Computed values

antipolar orthorhombic Hf$_{0.5}$Zr$_{0.5}$O$_2$ (space group Pbca) with an anion-site N fraction of 3.12% and a compensating O-site vacancy fraction of 1.56%, clamped to the polar phase's (111) plane at 0% biaxial strain, in its own lowest orientation, one quasi-random Hf16Zr16O61N2 cell
functional: DFT-LDA
remark: not checked against measurements
smallest of the three pseudocubic lattice parameters: 4.993 Å
intermediate pseudo-cubic cell parameter: 5.030 Å
pseudocubic long-axis length: 5.191 Å

antipolar Pbca-HfO$_2$ with 6.25% of the host cations replaced by yttrium and 1.56% of the oxygen sites left vacant to compensate, clamped to the polar phase's (001) plane at +2% biaxial strain, in its own lowest orientation, one quasi-random Hf30Y2O63 cell
functional: DFT-LDA
remark: not checked against measurements
smallest of the three pseudocubic lattice parameters: 4.902 Å
intermediate pseudo-cubic cell parameter: 5.092 Å
pseudocubic long-axis length: 5.298 Å

polar orthorhombic (Pca21) HfO2 with Y on 6.25% of the cation sites and Ta on 6.25% of the cation sites, clamped to the polar phase's (001) plane at +2% biaxial strain, in its own lowest orientation, one quasi-random Hf28Y2Ta2O64 cell
functional: r2SCAN meta-GGA
remark: not checked against measurements
smallest of the three pseudocubic lattice parameters: 4.989 Å
intermediate pseudo-cubic cell parameter: 5.143 Å
pseudocubic long-axis length: 5.360 Å

Si,Ce co-doped antipolar orthorhombic Pbca ZrO$_2$ with 3.12% Si and 3.12% Ce on the cation sites, stress-free, one quasi-random Zr30SiCeO64 cell
functional: r2SCAN meta-GGA
remark: not checked against measurements
smallest of the three pseudocubic lattice parameters: 5.048 Å
intermediate pseudo-cubic cell parameter: 5.111 Å
pseudocubic long-axis length: 5.261 Å

Ba+W co-substituted Hf$_{0.5}$Zr$_{0.5}$O$_2$ with the tetragonal P42/nmc structure (cation-site fractions: 6.25% Ba, 6.25% W), stress-free, one quasi-random Hf14Zr14Ba2W2O64 cell
functional: DFT-LDA
remark: not checked against measurements; the tetragonal cell is distorted, and is tetragonal only on average
smallest of the three pseudocubic lattice parameters: 5.082 Å
intermediate pseudo-cubic cell parameter: 5.107 Å
pseudocubic long-axis length: 5.149 Å

polar orthorhombic (Pca21) Hf0.5Zr0.5O2 with La on 12.5% of the cation sites and compensating vacancies on 3.12% of the O sites, clamped to the polar phase's (111) plane at 0% biaxial strain, in its own lowest orientation, one quasi-random Hf14Zr14La4O62 cell
functional: r²SCAN+rVV10
remark: not checked against measurements
smallest of the three pseudocubic lattice parameters: 5.125 Å
intermediate pseudo-cubic cell parameter: 5.171 Å
pseudocubic long-axis length: 5.274 Å

O-deficient, Na-doped monoclinic ZrO$_2$ (P21/c), 6.25% of cation sites holding Na and 4.69% of O sites empty for charge neutrality, stress-free, one quasi-random Zr30Na2O61 cell
functional: HSE06 hybrid DFT
remark: not checked against measurements
smallest of the three pseudocubic lattice parameters: 5.159 Å
intermediate pseudo-cubic cell parameter: 5.198 Å
pseudocubic long-axis length: 5.331 Å

polar orthorhombic (Pca21) ZrO2 with Mg on 6.25% of the cation sites and compensating vacancies on 3.12% of the O sites, clamped to the polar phase's (111) plane at 0% biaxial strain, in its own lowest orientation, one quasi-random Zr30Mg2O62 cell
functional: DFT (PBEsol)
remark: not checked against measurements
smallest of the three pseudocubic lattice parameters: 5.043 Å
intermediate pseudo-cubic cell parameter: 5.084 Å
pseudocubic long-axis length: 5.222 Å

Pca2₁ Hf$_{0.5}$Zr$_{0.5}$O$_2$ with 12.5% Sc on cation sites, compensated by vacancies on 3.12% of O sites, clamped to the polar phase's (001) plane at 0% biaxial strain, in its own lowest orientation, one quasi-random Hf14Zr14Sc4O62 cell
functional: r²SCAN+rVV10
remark: not checked against measurements
smallest of the three pseudocubic lattice parameters: 5.044 Å
intermediate pseudo-cubic cell parameter: 5.084 Å
pseudocubic long-axis length: 5.216 Å

antipolar orthorhombic (Pbca) HfO2 with Al on 3.12% of the cation sites and P on 3.12% of the cation sites, stress-free, one quasi-random Hf30AlPO64 cell
functional: DFT (PBEsol)
remark: not checked against measurements
smallest of the three pseudocubic lattice parameters: 4.987 Å
intermediate pseudo-cubic cell parameter: 5.050 Å
pseudocubic long-axis length: 5.212 Å